sapphire (Al₂O₃), C-Ge pair (C_O–Ge_Al), lowest-energy configuration for each charge state; DFT-HSE06 (remark: the supercell may bias an open shell's anisotropy; not checked against measurements); transition level above the valence band top at a hydrostatic volume change of -1.5% (0/-1): 4.484 eV; transition level above the valence band top at a hydrostatic volume change of +1.5% (0/-1): 4.382 eV; transition level above the valence band top at -2% biaxial strain in the (001) plane (0/-1): 4.500 eV; transition level above the valence band top at +2% biaxial strain in the (001) plane (0/-1): 4.167 eV; transition level above the valence band top at -1% strain under uniaxial stress along [100] in the most favourable orientation (0/-1): 4.441 eV; transition level above the valence band top at +1% strain under uniaxial stress along [100] in the most favourable orientation (0/-1): 4.378 eV
zinc blende GaAs [F4̄3m], Bi-on-Ga substitution (Bi_Ga), lowest-energy configuration for each charge state; DFT-HSE06; transition level above the valence band top at a hydrostatic volume change of -1.5% (+2/+1): 0.307 eV; transition level above the valence band top at a hydrostatic volume change of +1.5% (+2/+1): 0.293 eV; transition level above the valence band top at -2% biaxial strain in the (001) plane (+2/+1): 0.225 eV; transition level above the valence band top at +2% biaxial strain in the (001) plane (+2/+1): 0.148 eV; transition level above the valence band top at -1% strain under uniaxial stress along [110] (+2/+1): 0.241 eV; transition level above the valence band top at +1% strain under uniaxial stress along [110] (+2/+1): 0.261 eV
α-GaN, Li-Si pair (Li_Ga–Si_Ga), lowest-energy configuration for each charge state; DFT-HSE06 (remark: not checked against measurements); transition level above the valence band top at a hydrostatic volume change of -1.5% (0/-1): 0.801 eV; transition level above the valence band top at a hydrostatic volume change of +1.5% (0/-1): 0.855 eV; transition level above the valence band top at -2% biaxial strain in the (001) plane (0/-1): 0.655 eV; transition level above the valence band top at +2% biaxial strain in the (001) plane (0/-1): 0.833 eV; transition level above the valence band top at -1% strain under uniaxial stress along [100] in the most favourable orientation (0/-1): 0.764 eV; transition level above the valence band top at +1% strain under uniaxial stress along [100] in the most favourable orientation (0/-1): 0.819 eV
baddeleyite-type HfO₂, S-Sr pair (S_O–Sr_Hf), lowest-energy configuration for each charge state; DFT-HSE06 (remark: its two charges lie on unlike sites or axes; not checked against measurements); transition level above the valence band top at a hydrostatic volume change of -1.5% (0/-2): 2.652 eV; transition level above the valence band top at a hydrostatic volume change of +1.5% (0/-2): 2.612 eV; transition level above the valence band top at -2% biaxial strain in the (001) plane (0/-2): 2.852 eV; transition level above the valence band top at +2% biaxial strain in the (001) plane (0/-2): 2.477 eV; transition level above the valence band top at -1% strain under uniaxial stress along [100] (0/-2): 2.645 eV; transition level above the valence band top at +1% strain under uniaxial stress along [100] (0/-2): 2.610 eV
HfSiO4 [I41/amd], F on O's site next to N on O's site, in its lowest form at each charge; DFT-HSE06 (remark: the supercell may bias an open shell's anisotropy; its two charges lie on unlike sites or axes; not checked against measurements); transition level above the valence band top at a hydrostatic volume change of -1.5% (+1/0): 2.124 eV; transition level above the valence band top at a hydrostatic volume change of +1.5% (+1/0): 2.157 eV; transition level above the valence band top at -2% biaxial strain in the (001) plane (+1/0): 2.089 eV; transition level above the valence band top at +2% biaxial strain in the (001) plane (+1/0): 2.167 eV; transition level above the valence band top at -1% strain under uniaxial stress along [100] in the most favourable orientation (+1/0): 2.164 eV; transition level above the valence band top at +1% strain under uniaxial stress along [100] in the most favourable orientation (+1/0): 2.184 eV
2H-AlN, B-S pair (B_Al–S_N), lowest-energy configuration for each charge state; DFT-HSE06 (remark: not checked against measurements); transition level above the valence band top at a hydrostatic volume change of -1.5% (+1/-1): 5.166 eV; transition level above the valence band top at a hydrostatic volume change of +1.5% (+1/-1): 5.071 eV; transition level above the valence band top at -2% biaxial strain in the (001) plane (+1/-1): 5.350 eV; transition level above the valence band top at +2% biaxial strain in the (001) plane (+1/-1): 4.861 eV; transition level above the valence band top at -1% strain under uniaxial stress along [100] in the most favourable orientation (+1/-1): 5.145 eV; transition level above the valence band top at +1% strain under uniaxial stress along [100] in the most favourable orientation (+1/-1): 5.062 eV
cubic InP [F4̄3m], Si-vacancy pair (Si_In–v_In), lowest-energy configuration for each charge state; DFT-HSE06; transition level above the valence band top at a hydrostatic volume change of -1.5% (-1/-2): 0.688 eV; transition level above the valence band top at a hydrostatic volume change of +1.5% (-1/-2): 0.749 eV; transition level above the valence band top at -2% biaxial strain in the (001) plane in the most favourable orientation (-1/-2): 0.636 eV; transition level above the valence band top at +2% biaxial strain in the (001) plane in the most favourable orientation (-1/-2): 0.630 eV; transition level above the valence band top at -1% strain under uniaxial stress along [110] in the most favourable orientation (-1/-2): 0.677 eV; transition level above the valence band top at +1% strain under uniaxial stress along [110] in the most favourable orientation (-1/-2): 0.704 eV
4H-SiC, Ti-C pair (Ti_Si–Cᵢ), lowest-energy configuration for each charge state; DFT-HSE06 (remark: not checked against measurements); transition level above the valence band top at a hydrostatic volume change of -1.5% (+2/0): 1.043 eV; transition level above the valence band top at a hydrostatic volume change of +1.5% (+2/0): 1.026 eV; transition level above the valence band top at -2% biaxial strain in the (001) plane (+2/0): 0.969 eV; transition level above the valence band top at +2% biaxial strain in the (001) plane (+2/0): 0.963 eV; transition level above the valence band top at -1% strain under uniaxial stress along [100] in the most favourable orientation (+2/0): 0.936 eV; transition level above the valence band top at +1% strain under uniaxial stress along [100] in the most favourable orientation (+2/0): 0.987 eV
rutile SnO₂, Rh-on-Sn substitution (Rh_Sn), lowest-energy configuration for each charge state; DFT-HSE06 (remark: the supercell may bias an open shell's anisotropy; not checked against measurements); transition level above the valence band top at a hydrostatic volume change of -1.5% (+1/0): 0.955 eV; transition level above the valence band top at a hydrostatic volume change of +1.5% (+1/0): 0.928 eV; transition level above the valence band top at -2% biaxial strain in the (001) plane (+1/0): 0.978 eV; transition level above the valence band top at +2% biaxial strain in the (001) plane (+1/0): 0.948 eV; transition level above the valence band top at -1% strain under uniaxial stress along [100] (+1/0): 0.945 eV; transition level above the valence band top at +1% strain under uniaxial stress along [100] (+1/0): 0.940 eV
low quartz (SiO₂), Hf-N pair (Hf_Si–N_O), lowest-energy configuration for each charge state; DFT-HSE06 (remark: the supercell may bias an open shell's anisotropy; depends on the cell's size; its two charges lie on unlike sites or axes; not checked against measurements); transition level above the valence band top at a hydrostatic volume change of -1.5% (+2/+1): 1.411 eV; transition level above the valence band top at a hydrostatic volume change of +1.5% (+2/+1): 1.302 eV; transition level above the valence band top at -2% biaxial strain in the (001) plane (+2/+1): 1.376 eV; transition level above the valence band top at +2% biaxial strain in the (001) plane (+2/+1): 1.307 eV; transition level above the valence band top at -1% strain under uniaxial stress along [100] in the most favourable orientation (+2/+1): 1.364 eV; transition level above the valence band top at +1% strain under uniaxial stress along [100] in the most favourable orientation (+2/+1): 1.339 eV
β-Ga₂O₃ [C2/m], Al-Mg pair (Al_Ga–Mg_Ga), lowest-energy configuration for each charge state; DFT-HSE06 (remark: the supercell may bias an open shell's anisotropy; not checked against measurements); transition level above the valence band top at a hydrostatic volume change of -1.5% (0/-1): 0.822 eV; transition level above the valence band top at a hydrostatic volume change of +1.5% (0/-1): 0.849 eV; transition level above the valence band top at -2% biaxial strain in the (001) plane (0/-1): 0.814 eV; transition level above the valence band top at +2% biaxial strain in the (001) plane (0/-1): 0.752 eV; transition level above the valence band top at -1% strain under uniaxial stress along [100] (0/-1): 0.837 eV; transition level above the valence band top at +1% strain under uniaxial stress along [100] (0/-1): 0.830 eV
zinc blende AlAs, Be-Be pair (Be_Al–Be_Al), lowest-energy configuration for each charge state; DFT-HSE06 (remark: the pair may not be bound; not checked against measurements); transition level above the valence band top at a hydrostatic volume change of -1.5% (-1/-2): 0.420 eV; transition level above the valence band top at a hydrostatic volume change of +1.5% (-1/-2): 0.432 eV; transition level above the valence band top at -2% biaxial strain in the (001) plane in the most favourable orientation (-1/-2): 0.423 eV; transition level above the valence band top at -1% strain under uniaxial stress along [110] in the most favourable orientation (-1/-2): 0.401 eV; transition level above the valence band top at +1% strain under uniaxial stress along [110] in the most favourable orientation (-1/-2): 0.407 eV
ordered Hf₀.₅Zr₀.₅O₂ [Pc], Sr-Ti pair (Sr_Hf–Ti_Hf), ordered alloy, lowest-energy configuration for each charge state; DFT-HSE06 (remark: the pair may not be bound; the supercell may bias an open shell's anisotropy; its two charges lie on unlike sites or axes; not checked against measurements); transition level above the valence band top at a hydrostatic volume change of -1.5% (-3/-4): 5.460 eV; transition level above the valence band top at a hydrostatic volume change of +1.5% (-3/-4): 5.280 eV; transition level above the valence band top at -2% biaxial strain in the (001) plane (-3/-4): 5.353 eV; transition level above the valence band top at -1% strain under uniaxial stress along [100] (-3/-4): 5.344 eV; transition level above the valence band top at +1% strain under uniaxial stress along [100] (-3/-4): 5.395 eV